Relaxed structures from a DFT study of these cases:
- the reaction Al(acnac)* + F* + Hacnac(g) → Al(acnac)2* + HF(g) (acnac = 4-iminopent-2-en-2-olate) at the added Al atom (originally bonded to 5 F) on α-AlF3(01-12) with one added AlF3 unit
- the reaction Al(acnac)2* + F* → AlF(acnac)2(g) (acnac = 4-iminopent-2-en-2-olate) at the added Al atom (originally bonded to 5 F) on α-AlF3(01-12) with one added AlF3 unit
- the reaction Al* + 3 F* → AlF3(g) at the added Al atom (originally bonded to 5 F) on α-AlF3(01-12) with one added AlF3 unit
- the reaction Al* + 3 F* + 2 Hacnac(g) → AlF(acnac)2(g) + 2 HF(g) (acnac = 4-iminopent-2-en-2-olate) at the added Al atom (originally bonded to 5 F) on α-AlF3(01-12) with one added AlF3 unit
- the etch reaction AlF3(s) + 2 Hacnac(g) → AlF(acnac)2(g) + 2 HF(g) (acnac = 4-iminopent-2-en-2-olate) of bulk AlF3 (R-3c)
- the added Al atom (originally bonded to 5 F) carrying 1 acnac (the surface has 1 F fewer; acnac = 4-iminopent-2-en-2-olate) on α-AlF3(01-12) with one added AlF3 unit
- the added Al atom (originally bonded to 5 F) carrying 2 acnac (the surface has 2 F fewer; acnac = 4-iminopent-2-en-2-olate) on α-AlF3(01-12) with one added AlF3 unit

They can include metastable forms and reference structures, such as a clean host or a free molecule. Learned potentials proposed many of the starting structures, and made any amorphous part.

A slab (Al49C10F145H16N2O2), relaxed in r2SCAN+rVV10 with the first 56 atoms held:
224
Lattice="13.872 0 0 0.5614 13.8607 0 0 0 32.5" pbc="T T F"
F 6.68 0.451 6
F 13.616 0.451 6.001
F 3.353 3.916 6
F 10.285 3.914 6.001
F 6.958 7.379 6.001
F 13.898 7.383 6
F 3.633 10.847 6
F 10.57 10.849 6.001
F 1.965 0.369 7.363
F 8.901 0.369 7.363
F 3.991 1.794 7.396
F 10.927 1.794 7.397
F 5.574 3.834 7.363
F 12.509 3.834 7.362
F 0.663 5.26 7.395
F 7.6 5.259 7.396
F 2.246 7.3 7.363
F 9.181 7.299 7.362
F 4.272 8.725 7.396
F 11.207 8.725 7.395
F 5.854 10.765 7.363
F 12.791 10.765 7.363
F 0.944 12.19 7.396
F 7.88 12.19 7.396
Al 0.153 0.141 7.579
Al 7.089 0.141 7.579
Al 3.762 3.606 7.579
Al 10.697 3.606 7.58
Al 0.434 7.072 7.579
Al 7.37 7.071 7.579
Al 4.042 10.536 7.579
Al 10.978 10.537 7.579
Al 3.605 0.18 7.966
Al 10.541 0.18 7.967
Al 0.277 3.646 7.966
Al 7.214 3.645 7.967
Al 3.886 7.111 7.966
Al 10.822 7.111 7.965
Al 0.559 10.576 7.966
Al 7.494 10.576 7.966
F 6.93 1.913 8.076
F 13.866 1.913 8.076
F 2.002 3.298 8.083
F 8.938 3.297 8.086
F 3.603 5.378 8.076
F 10.539 5.378 8.075
F 5.611 6.763 8.085
F 12.546 6.763 8.082
F 7.211 8.843 8.075
F 14.147 8.843 8.077
F 2.283 10.227 8.084
F 9.219 10.228 8.083
F 3.883 12.308 8.076
F 10.819 12.308 8.077
F 5.891 13.693 8.084
F 12.827 13.693 8.084
F 11.076 3.342 9.419
F 4.127 3.353 9.45
F 0.813 6.803 9.415
F 7.75 6.805 9.424
F 4.425 10.255 9.416
F 11.356 10.269 9.422
F 8.039 13.724 9.408
F 1.059 13.76 9.484
F 3.283 0.611 9.603
F 10.258 0.611 9.619
F 6.902 4.08 9.612
F 13.848 4.055 9.618
F 3.574 7.525 9.618
F 10.501 7.541 9.612
F 7.179 11.002 9.614
F 14.114 11.003 9.614
F 5.464 0.589 10.843
F 4.573 12.394 10.836
F 7.616 2.016 10.856
F 2.135 4.058 10.924
F 9.065 4.075 10.859
F 4.275 5.476 10.923
F 11.205 5.491 10.877
F 5.738 7.527 10.876
F 12.666 7.535 10.865
F 0.946 8.946 10.862
F 7.883 8.949 10.881
F 2.413 10.987 10.875
F 9.346 10.996 10.878
F 11.494 12.415 10.881
F 12.405 0.606 11.001
F 0.666 2.006 10.951
Al 7.211 0.28 11.112
Al 10.812 3.748 11.132
Al 0.55 7.208 11.127
Al 7.486 7.206 11.137
Al 4.163 10.668 11.126
Al 11.102 10.677 11.134
Al 3.886 3.731 11.202
Al 0.288 0.273 11.276
Al 3.749 0.263 11.309
Al 7.357 3.745 11.342
Al 10.957 7.217 11.344
Al 0.697 10.673 11.342
Al 7.632 10.678 11.344
Al 10.679 0.288 11.357
Al 0.411 3.742 11.352
Al 4.022 7.205 11.354
F 3.508 2.011 11.617
F 10.41 2.054 11.615
F 5.621 3.399 11.605
F 12.519 3.434 11.602
F 7.108 5.509 11.622
F 14.027 5.516 11.593
F 2.265 6.897 11.616
F 9.204 6.895 11.616
F 3.777 8.976 11.61
F 10.707 8.98 11.614
F 12.813 10.345 11.613
F 5.881 10.352 11.615
F 7.384 12.442 11.611
F 14.319 12.413 11.649
F 2.588 13.772 11.612
F 9.479 13.816 11.591
F 6.9 0.76 12.846
F 3.638 4.155 12.943
F 10.493 4.223 12.869
F 7.182 7.684 12.877
F 14.101 7.69 12.855
F 3.861 11.145 12.87
F 10.79 11.141 12.875
F 0.111 0.655 13.041
F 4.739 13.766 13.012
F 10.985 0.002 13.075
F 0.759 3.492 13.057
F 7.791 3.464 13.054
F 11.341 6.948 13.07
F 4.426 6.975 13.071
F 1.092 10.363 13.061
F 8.023 10.403 13.068
F 4.31 2.064 14.242
F 5.783 4.127 14.328
F 0.944 5.623 14.332
F 9.049 0.666 14.45
F 11.178 2.163 14.439
F 12.637 4.146 14.426
F 7.896 5.627 14.428
F 2.398 7.591 14.424
F 9.334 7.596 14.434
F 4.57 9.082 14.428
F 11.486 9.081 14.414
F 6.017 11.049 14.423
F 12.942 11.034 14.449
F 8.19 12.545 14.375
Al 7.323 0.424 14.477
F 2.195 0.642 14.478
Al 10.907 3.9 14.512
Al 0.656 7.337 14.49
Al 7.592 7.362 14.521
Al 4.271 10.813 14.512
Al 11.199 10.818 14.518
F 1.238 12.474 14.45
Al 4.045 3.825 14.666
Al 3.925 0.384 14.762
Al 0.445 0.388 14.883
Al 10.815 0.404 14.898
Al 0.556 3.877 14.864
Al 7.481 3.874 14.883
Al 4.161 7.317 14.904
Al 11.103 7.335 14.907
Al 0.849 10.765 14.874
Al 7.783 10.807 14.893
F 12.541 0.066 14.997
F 2.319 3.527 15.003
F 5.712 0.043 15.056
F 0.19 2.138 15.125
F 7.159 2.054 15.122
F 9.283 3.566 15.104
F 10.763 5.545 15.136
F 3.847 5.556 15.082
F 5.976 7.032 15.112
F 12.9 7.014 15.086
F 0.516 8.976 15.105
F 7.46 9.013 15.143
F 2.658 10.473 15.106
F 9.571 10.477 15.099
F 11.037 12.45 15.148
F 4.162 12.468 15.151
F 3.842 0.858 16.437
F 4.419 3.377 16.357
F 0.314 4.412 16.436
F 10.523 0.785 16.513
F 7.219 4.247 16.493
F 3.894 7.744 16.499
F 10.827 7.758 16.498
F 0.567 11.049 16.515
F 7.506 11.275 16.478
H 0.991 12.787 16.773
N 1.133 13.799 16.761
Al 4.022 2.273 17.692
C 13.823 0.43 17.819
O 2.289 2.131 17.804
H 5.71 0.377 17.871
H 8.512 1.356 18.109
N 5.538 1.306 18.235
H 12.442 13.596 18.227
C 13.919 1.755 18.315
C 1.183 2.527 18.361
H 13.67 12.334 18.381
H 1.68 4.578 18.556
C 13.458 13.383 18.581
H 8.228 13.809 18.764
C 7.853 1.013 18.914
C 6.585 1.805 18.882
H 13.098 2.085 18.94
O 4.32 3.553 18.932
C 1.216 3.792 19.152
H 5.3 5.986 19.331
H 0.217 4.104 19.444
C 6.556 3.068 19.488
C 5.44 3.888 19.482
H 13.486 13.578 19.652
H 8.39 1.158 19.85
H 7.459 3.427 19.959
H 1.835 3.653 20.042
C 5.457 5.238 20.112
H 6.393 5.444 20.626
H 4.621 5.329 20.808

A slab (Al49C10F145H16N2O2), relaxed in r2SCAN+rVV10 with the first 56 atoms held:
224
Lattice="13.872 0 0 0.5614 13.8607 0 0 0 32.5" pbc="T T F"
F 6.68 0.451 6
F 13.616 0.451 6.001
F 3.353 3.916 6
F 10.285 3.914 6.001
F 6.958 7.379 6.001
F 13.898 7.383 6
F 3.633 10.847 6
F 10.57 10.849 6.001
F 1.965 0.369 7.363
F 8.901 0.369 7.363
F 3.991 1.794 7.396
F 10.927 1.794 7.397
F 5.574 3.834 7.363
F 12.509 3.834 7.362
F 0.663 5.26 7.395
F 7.6 5.259 7.396
F 2.246 7.3 7.363
F 9.181 7.299 7.362
F 4.272 8.725 7.396
F 11.207 8.725 7.395
F 5.854 10.765 7.363
F 12.791 10.765 7.363
F 0.944 12.19 7.396
F 7.88 12.19 7.396
Al 0.153 0.141 7.579
Al 7.089 0.141 7.579
Al 3.762 3.606 7.579
Al 10.697 3.606 7.58
Al 0.434 7.072 7.579
Al 7.37 7.071 7.579
Al 4.042 10.536 7.579
Al 10.978 10.537 7.579
Al 3.605 0.18 7.966
Al 10.541 0.18 7.967
Al 0.277 3.646 7.966
Al 7.214 3.645 7.967
Al 3.886 7.111 7.966
Al 10.822 7.111 7.965
Al 0.559 10.576 7.966
Al 7.494 10.576 7.966
F 6.93 1.913 8.076
F 13.866 1.913 8.076
F 2.002 3.298 8.083
F 8.938 3.297 8.086
F 3.603 5.378 8.076
F 10.539 5.378 8.075
F 5.611 6.763 8.085
F 12.546 6.763 8.082
F 7.211 8.843 8.075
F 14.147 8.843 8.077
F 2.283 10.227 8.084
F 9.219 10.228 8.083
F 3.883 12.308 8.076
F 10.819 12.308 8.077
F 5.891 13.693 8.084
F 12.827 13.693 8.084
F 11.077 3.336 9.415
F 0.811 6.81 9.422
F 7.749 6.806 9.423
F 4.421 10.263 9.42
F 11.357 10.269 9.424
F 1.091 13.732 9.421
F 8.032 13.73 9.424
F 4.118 3.362 9.467
F 3.29 0.605 9.61
F 10.233 0.602 9.617
F 6.903 4.067 9.614
F 13.851 4.08 9.612
F 3.577 7.518 9.621
F 10.505 7.54 9.613
F 7.182 10.996 9.616
F 14.116 11.003 9.615
F 5.465 0.585 10.884
F 12.396 0.6 10.888
F 0.665 2.016 10.868
F 7.621 2.006 10.885
F 2.136 4.068 10.948
F 9.067 4.063 10.856
F 4.276 5.477 10.946
F 11.208 5.485 10.875
F 5.738 7.528 10.883
F 12.669 7.537 10.871
F 7.884 8.943 10.887
F 0.947 8.954 10.876
F 2.411 10.998 10.881
F 9.348 10.989 10.881
F 4.557 12.401 10.855
F 11.499 12.411 10.884
Al 0.278 0.28 11.137
Al 7.217 0.271 11.143
Al 10.812 3.743 11.127
Al 0.55 7.213 11.138
Al 7.486 7.201 11.14
Al 4.162 10.668 11.135
Al 11.1 10.672 11.139
Al 3.889 3.736 11.239
Al 3.745 0.27 11.329
Al 7.356 3.74 11.346
Al 0.412 3.751 11.342
Al 10.959 7.212 11.347
Al 0.697 10.68 11.35
Al 7.633 10.67 11.349
Al 10.684 0.28 11.352
Al 4.022 7.206 11.365
F 3.494 2.013 11.626
F 10.427 2.042 11.615
F 5.624 3.391 11.612
F 12.523 3.423 11.585
F 7.108 5.505 11.614
F 14.023 5.519 11.606
F 2.262 6.9 11.621
F 9.207 6.889 11.613
F 3.771 8.978 11.607
F 10.711 8.976 11.619
F 5.88 10.351 11.614
F 12.816 10.353 11.617
F 7.39 12.43 11.616
F 14.316 12.441 11.614
F 2.553 13.804 11.602
F 9.497 13.804 11.614
F 6.929 0.716 12.884
F 13.863 0.739 12.88
F 10.495 4.21 12.861
F 7.185 7.662 12.883
F 14.103 7.701 12.869
F 3.864 11.139 12.879
F 10.79 11.142 12.879
F 0.741 3.458 13.047
F 3.662 4.138 12.984
F 4.683 13.778 13.039
F 11.076 0.006 13.076
F 7.782 3.491 13.058
F 11.349 6.941 13.069
F 4.417 6.985 13.081
F 1.09 10.413 13.072
F 8.021 10.391 13.073
F 4.274 2.056 14.28
F 11.21 2.142 14.417
F 5.771 4.117 14.406
F 12.64 4.117 14.381
F 0.919 5.632 14.352
F 2.387 7.601 14.438
F 9.335 7.578 14.418
F 4.553 9.086 14.441
F 11.49 9.077 14.419
F 6.016 11.042 14.441
F 12.947 11.043 14.422
F 1.23 12.548 14.414
F 8.188 12.52 14.401
Al 0.383 0.43 14.535
Al 7.338 0.397 14.54
F 2.131 0.631 14.493
F 9.08 0.632 14.452
Al 10.911 3.883 14.505
F 7.892 5.615 14.481
Al 7.59 7.349 14.531
Al 0.65 7.359 14.512
Al 4.269 10.815 14.527
Al 11.207 10.813 14.522
Al 3.921 0.39 14.819
Al 4.023 3.808 14.765
Al 10.843 0.397 14.913
Al 0.541 3.884 14.868
Al 7.48 3.86 14.891
Al 4.152 7.314 14.923
Al 11.099 7.326 14.907
Al 0.84 10.803 14.909
Al 7.783 10.786 14.903
F 2.271 3.532 14.981
F 5.698 0.046 15.067
F 12.631 0.071 15.097
F 0.198 2.073 15.116
F 7.172 2.057 15.072
F 9.295 3.54 15.089
F 10.778 5.528 15.124
F 3.825 5.564 15.098
F 5.97 7.031 15.115
F 12.897 7.032 15.099
F 0.515 9.008 15.13
F 7.469 8.997 15.143
F 2.64 10.504 15.105
F 9.583 10.479 15.101
F 4.147 12.469 15.149
F 11.075 12.455 15.146
F 4.281 3.361 16.434
F 0.208 4.36 16.434
F 3.709 0.823 16.465
F 10.603 0.812 16.512
F 7.269 4.161 16.529
F 10.807 7.736 16.495
F 3.888 7.763 16.51
F 0.556 11.224 16.497
F 7.523 11.214 16.497
H 8.393 13.451 16.84
H 8.287 1.303 17.225
H 6.452 2.5 17.446
C 7.802 0.4 17.59
H 13.38 2.303 17.558
O 2.097 2.266 17.745
N 5.824 1.8 17.832
Al 3.924 2.131 17.915
C 6.382 0.625 18.024
H 8.976 13.858 18.398
C 13.761 2.213 18.574
C 1.291 2.728 18.642
C 6.263 13.4 18.607
H 6.783 12.456 18.68
H 13.771 1.15 18.833
O 3.722 0.722 19.09
N 3.992 3.615 19.116
C 4.994 13.513 19.152
H 13.095 2.737 19.255
H 4.87 4.078 19.318
H 3.43 12.095 19.381
C 1.665 3.619 19.633
C 2.977 4.108 19.792
H 5.017 11.496 19.922
C 4.365 12.365 19.877
H 3.111 6.189 20.188
H 0.899 3.999 20.292
C 3.207 5.248 20.737
H 4.104 12.68 20.89
H 4.207 5.211 21.169
H 2.47 5.257 21.538

A slab (Al49C10F145H16N2O2), relaxed in r2SCAN+rVV10 with the first 56 atoms held:
224
Lattice="13.872 0 0 0.5614 13.8607 0 0 0 32.5" pbc="T T F"
F 6.68 0.451 6
F 13.616 0.451 6.001
F 3.353 3.916 6
F 10.285 3.914 6.001
F 6.958 7.379 6.001
F 13.898 7.383 6
F 3.633 10.847 6
F 10.57 10.849 6.001
F 1.965 0.369 7.363
F 8.901 0.369 7.363
F 3.991 1.794 7.396
F 10.927 1.794 7.397
F 5.574 3.834 7.363
F 12.509 3.834 7.362
F 0.663 5.26 7.395
F 7.6 5.259 7.396
F 2.246 7.3 7.363
F 9.181 7.299 7.362
F 4.272 8.725 7.396
F 11.207 8.725 7.395
F 5.854 10.765 7.363
F 12.791 10.765 7.363
F 0.944 12.19 7.396
F 7.88 12.19 7.396
Al 0.153 0.141 7.579
Al 7.089 0.141 7.579
Al 3.762 3.606 7.579
Al 10.697 3.606 7.58
Al 0.434 7.072 7.579
Al 7.37 7.071 7.579
Al 4.042 10.536 7.579
Al 10.978 10.537 7.579
Al 3.605 0.18 7.966
Al 10.541 0.18 7.967
Al 0.277 3.646 7.966
Al 7.214 3.645 7.967
Al 3.886 7.111 7.966
Al 10.822 7.111 7.965
Al 0.559 10.576 7.966
Al 7.494 10.576 7.966
F 6.93 1.913 8.076
F 13.866 1.913 8.076
F 2.002 3.298 8.083
F 8.938 3.297 8.086
F 3.603 5.378 8.076
F 10.539 5.378 8.075
F 5.611 6.763 8.085
F 12.546 6.763 8.082
F 7.211 8.843 8.075
F 14.147 8.843 8.077
F 2.283 10.227 8.084
F 9.219 10.228 8.083
F 3.883 12.308 8.076
F 10.819 12.308 8.077
F 5.891 13.693 8.084
F 12.827 13.693 8.084
F 4.146 3.332 9.413
F 11.076 3.344 9.424
F 0.809 6.8 9.416
F 7.751 6.798 9.42
F 11.359 10.268 9.414
F 8.042 13.734 9.416
F 4.397 10.292 9.478
F 1.077 13.757 9.455
F 3.285 0.599 9.607
F 10.239 0.613 9.617
F 6.895 4.073 9.614
F 13.826 4.057 9.614
F 3.569 7.526 9.616
F 10.502 7.536 9.614
F 7.177 11.007 9.61
F 14.141 10.999 9.617
F 5.467 0.602 10.832
F 9.346 10.999 10.85
F 12.395 0.609 10.932
F 0.664 2.018 10.935
F 7.603 2.021 10.882
F 2.126 4.061 10.857
F 9.061 4.069 10.872
F 4.273 5.471 10.875
F 11.206 5.488 10.885
F 5.736 7.515 10.872
F 12.666 7.534 10.874
F 0.948 8.938 10.869
F 7.895 8.943 10.867
F 4.571 12.399 10.946
F 11.491 12.421 10.877
F 2.424 10.994 10.961
Al 7.209 0.277 11.127
Al 3.876 3.736 11.12
Al 10.814 3.748 11.137
Al 0.551 7.209 11.129
Al 7.486 7.211 11.13
Al 11.098 10.68 11.125
Al 0.277 0.27 11.211
Al 3.75 0.273 11.315
Al 0.41 3.75 11.345
Al 7.349 3.75 11.344
Al 4.02 7.202 11.349
Al 10.955 7.219 11.348
Al 4.168 10.662 11.266
Al 7.635 10.676 11.333
Al 10.68 0.288 11.355
Al 0.702 10.669 11.355
F 3.501 2.04 11.594
F 10.419 2.055 11.617
F 5.595 3.423 11.612
F 12.526 3.435 11.624
F 7.103 5.51 11.618
F 14.025 5.514 11.592
F 2.264 6.871 11.609
F 9.202 6.89 11.616
F 3.775 8.942 11.64
F 10.702 8.98 11.611
F 5.908 10.325 11.622
F 12.808 10.345 11.59
F 7.388 12.443 11.612
F 14.309 12.423 11.621
F 2.575 13.806 11.612
F 9.482 13.827 11.609
F 13.884 0.688 12.949
F 6.894 0.752 12.873
F 3.554 4.178 12.863
F 10.49 4.222 12.875
F 7.171 7.681 12.868
F 14.101 7.652 12.871
F 10.77 11.148 12.854
F 4.249 0.071 13.011
F 8.066 10.406 13.045
F 3.936 11.043 13.024
F 11.022 0.02 13.08
F 7.742 3.478 13.069
F 0.817 3.557 13.063
F 4.413 6.885 13.064
F 11.336 6.951 13.075
F 1.066 10.335 13.057
F 2.189 0.747 14.245
F 12.932 11.048 14.312
F 1.239 12.503 14.314
F 11.188 2.171 14.433
F 5.719 4.119 14.385
F 12.642 4.163 14.435
F 7.87 5.619 14.412
F 2.383 7.57 14.406
F 9.322 7.578 14.428
F 4.536 9.013 14.401
F 11.485 9.082 14.431
F 6.062 11.061 14.396
F 8.148 12.568 14.418
Al 7.302 0.437 14.519
F 9.044 0.656 14.471
F 4.297 2.162 14.522
Al 3.974 3.901 14.504
Al 10.902 3.901 14.517
F 0.931 5.627 14.5
Al 0.64 7.37 14.522
Al 7.576 7.358 14.511
Al 11.21 10.828 14.492
Al 0.446 0.379 14.677
Al 3.874 0.397 14.752
Al 10.837 0.402 14.917
Al 0.536 3.871 14.889
Al 7.478 3.881 14.894
Al 4.15 7.334 14.887
Al 11.088 7.343 14.912
Al 0.826 10.816 14.858
Al 4.307 10.77 14.859
Al 7.788 10.806 14.85
F 0.194 2.128 15.013
F 4.084 12.559 15.014
F 5.659 0.132 15.134
F 12.594 0.085 15.059
F 7.161 2.082 15.127
F 2.356 3.558 15.108
F 9.273 3.575 15.109
F 3.845 5.522 15.116
F 10.759 5.543 15.139
F 5.965 7.017 15.118
F 12.882 7.022 15.104
F 0.489 8.996 15.134
F 7.458 9.002 15.123
F 2.565 10.477 15.124
F 9.581 10.49 15.057
F 11.066 12.456 15.142
F 0.969 0.185 16.356
F 14.248 11.213 16.423
F 3.474 0.767 16.454
F 10.557 0.818 16.512
F 0.27 4.189 16.522
F 7.16 4.278 16.485
F 3.828 7.603 16.508
F 10.8 7.738 16.507
F 7.595 11.173 16.484
H 5.898 10.382 16.655
N 4.883 10.468 16.663
O 2.865 12.366 17.637
Al 2.262 0.252 17.686
C 4.435 9.955 17.783
H 0.46 2.022 17.854
H 6.379 9.114 18.191
C 3.141 10.151 18.337
C 2.47 11.346 18.337
N 1.28 1.701 18.358
H 4.991 8.106 18.631
C 5.374 9.128 18.613
H 14.34 11.959 18.643
H 0.521 4.231 18.769
O 3.477 0.384 19.035
H 2.808 9.409 19.05
C 1.298 11.576 19.238
C 1.576 2.491 19.383
H 5.416 9.491 19.64
C 0.664 3.638 19.674
H 0.985 10.669 19.749
C 3.606 1.251 19.978
H 13.553 3.259 19.966
H 1.563 12.33 19.988
H 5.707 1.168 20.229
C 2.705 2.283 20.19
H 1.046 4.267 20.473
C 4.809 1.075 20.844
H 2.884 2.967 21.005
H 4.813 0.064 21.255
H 4.847 1.801 21.652

A slab (Al49C10F145H16N2O2), relaxed in r2SCAN+rVV10 with the first 56 atoms held:
224
Lattice="13.872 0 0 0.5614 13.8607 0 0 0 32.5" pbc="T T F"
F 6.68 0.451 6
F 13.616 0.451 6.001
F 3.353 3.916 6
F 10.285 3.914 6.001
F 6.958 7.379 6.001
F 13.898 7.383 6
F 3.633 10.847 6
F 10.57 10.849 6.001
F 1.965 0.369 7.363
F 8.901 0.369 7.363
F 3.991 1.794 7.396
F 10.927 1.794 7.397
F 5.574 3.834 7.363
F 12.509 3.834 7.362
F 0.663 5.26 7.395
F 7.6 5.259 7.396
F 2.246 7.3 7.363
F 9.181 7.299 7.362
F 4.272 8.725 7.396
F 11.207 8.725 7.395
F 5.854 10.765 7.363
F 12.791 10.765 7.363
F 0.944 12.19 7.396
F 7.88 12.19 7.396
Al 0.153 0.141 7.579
Al 7.089 0.141 7.579
Al 3.762 3.606 7.579
Al 10.697 3.606 7.58
Al 0.434 7.072 7.579
Al 7.37 7.071 7.579
Al 4.042 10.536 7.579
Al 10.978 10.537 7.579
Al 3.605 0.18 7.966
Al 10.541 0.18 7.967
Al 0.277 3.646 7.966
Al 7.214 3.645 7.967
Al 3.886 7.111 7.966
Al 10.822 7.111 7.965
Al 0.559 10.576 7.966
Al 7.494 10.576 7.966
F 6.93 1.913 8.076
F 13.866 1.913 8.076
F 2.002 3.298 8.083
F 8.938 3.297 8.086
F 3.603 5.378 8.076
F 10.539 5.378 8.075
F 5.611 6.763 8.085
F 12.546 6.763 8.082
F 7.211 8.843 8.075
F 14.147 8.843 8.077
F 2.283 10.227 8.084
F 9.219 10.228 8.083
F 3.883 12.308 8.076
F 10.819 12.308 8.077
F 5.891 13.693 8.084
F 12.827 13.693 8.084
F 11.075 3.337 9.416
F 0.812 6.807 9.419
F 7.748 6.808 9.426
F 4.422 10.257 9.416
F 11.357 10.271 9.424
F 1.081 13.74 9.438
F 8.042 13.726 9.415
F 4.116 3.363 9.472
F 3.276 0.616 9.6
F 10.239 0.603 9.619
F 6.909 4.071 9.616
F 13.854 4.073 9.612
F 3.578 7.516 9.623
F 10.504 7.54 9.613
F 7.181 11 9.615
F 14.113 11.002 9.615
F 5.465 0.588 10.844
F 4.554 12.399 10.832
F 12.399 0.602 10.915
F 0.663 2.009 10.896
F 7.627 2.01 10.868
F 9.068 4.067 10.869
F 4.277 5.476 10.948
F 11.207 5.488 10.875
F 5.738 7.527 10.887
F 12.667 7.537 10.868
F 7.881 8.948 10.887
F 0.947 8.953 10.871
F 2.409 10.993 10.874
F 9.346 10.994 10.88
F 11.496 12.412 10.888
F 2.138 4.064 10.959
Al 7.216 0.279 11.124
Al 10.814 3.744 11.128
Al 0.549 7.212 11.133
Al 7.486 7.204 11.143
Al 4.16 10.667 11.129
Al 11.099 10.673 11.139
Al 0.279 0.275 11.174
Al 3.746 0.27 11.3
Al 0.413 3.749 11.338
Al 3.892 3.736 11.252
Al 10.958 7.214 11.347
Al 0.697 10.676 11.349
Al 7.631 10.677 11.349
Al 10.684 0.282 11.356
Al 7.358 3.74 11.354
Al 4.022 7.203 11.368
F 3.5 2.008 11.625
F 10.426 2.044 11.619
F 5.629 3.387 11.612
F 12.523 3.425 11.584
F 7.11 5.506 11.621
F 14.021 5.518 11.599
F 2.26 6.899 11.621
F 9.207 6.892 11.615
F 3.773 8.976 11.608
F 10.709 8.978 11.617
F 5.877 10.359 11.614
F 12.814 10.351 11.617
F 7.387 12.442 11.613
F 14.317 12.432 11.623
F 2.563 13.796 11.603
F 9.492 13.813 11.615
F 13.874 0.693 12.934
F 6.901 0.752 12.858
F 10.51 4.213 12.864
F 7.189 7.678 12.883
F 14.101 7.707 12.859
F 3.851 11.139 12.87
F 10.784 11.139 12.879
F 0.733 3.455 13.041
F 3.684 4.142 12.997
F 4.73 13.76 12.994
F 11.078 0.005 13.079
F 7.773 3.465 13.069
F 11.346 6.946 13.072
F 4.414 6.976 13.085
F 1.095 10.413 13.074
F 8.02 10.409 13.073
F 4.305 2.059 14.237
F 0.926 5.628 14.289
F 2.147 0.635 14.39
F 9.073 0.641 14.407
F 11.222 2.144 14.424
F 5.782 4.095 14.448
F 12.649 4.123 14.422
F 7.896 5.617 14.417
F 2.389 7.585 14.447
F 9.338 7.583 14.44
F 4.542 9.082 14.43
F 11.485 9.079 14.43
F 6.005 11.039 14.425
F 12.941 11.043 14.409
F 8.179 12.545 14.397
Al 7.331 0.424 14.495
Al 10.916 3.885 14.507
Al 0.653 7.349 14.495
Al 7.593 7.349 14.53
Al 4.259 10.809 14.517
Al 11.2 10.815 14.523
F 1.228 12.529 14.474
Al 0.407 0.414 14.623
Al 3.921 0.388 14.729
Al 4.043 3.79 14.805
Al 0.562 3.895 14.834
Al 10.832 0.399 14.903
Al 7.495 3.867 14.915
Al 4.159 7.305 14.928
Al 11.103 7.326 14.914
Al 0.829 10.788 14.913
Al 7.773 10.802 14.905
F 2.283 3.517 14.96
F 5.7 0.061 15.058
F 12.618 0.088 15.135
F 7.203 2.044 15.147
F 0.21 2.096 15.111
F 9.307 3.533 15.084
F 10.778 5.528 15.128
F 3.837 5.552 15.122
F 5.975 7.03 15.114
F 12.905 7.015 15.091
F 0.512 8.994 15.112
F 7.467 9.006 15.139
F 2.636 10.505 15.124
F 9.573 10.495 15.106
F 4.146 12.477 15.114
F 11.074 12.459 15.14
F 3.669 0.857 16.349
F 0.314 4.437 16.407
F 10.522 0.806 16.496
F 4.237 3.315 16.479
F 7.338 4.276 16.522
F 10.834 7.73 16.507
F 3.893 7.773 16.508
F 0.495 11.142 16.512
F 7.484 11.258 16.485
H 12.613 1.384 17.468
H 5.923 0.571 17.637
C 1.095 0.124 17.733
H 0.798 13.325 17.671
C 0.869 1.531 17.804
H 8.523 2.334 17.806
N 1.867 2.376 17.791
H 13.208 3.044 17.766
Al 3.749 1.929 17.921
H 1.569 3.341 17.886
N 5.605 1.452 18.025
C 13.332 1.993 18.017
H 8.05 0.65 18.095
H 2.084 11.426 18.186
H 3.865 11.61 18.223
C 2.816 13.452 18.317
C 7.985 1.667 18.485
C 6.569 2.135 18.602
C 2.914 11.988 18.607
O 3.247 0.305 18.704
H 13.1 1.859 19.078
O 3.959 3.217 19.173
C 6.314 3.317 19.327
H 8.497 1.705 19.447
C 5.045 3.79 19.587
H 7.16 3.867 19.712
H 2.946 11.844 19.69
H 4.322 5.77 19.78
C 4.832 5.026 20.397
H 5.765 5.446 20.766
H 4.172 4.801 21.238
